DFT results

- Bi$_8$TeSe$_3$S$_2$ [No. 6]: SevenNet-0 (machine-learned potential) (remark: doubtful: it includes the strain energy of another functional's geometry) ΔH$_f$ -0.3 eV/atom
- V$_{12}$Ga$_2$SiGe [No. 202]: DFT (PBEsol) ΔH$_f$ -0.3 eV/atom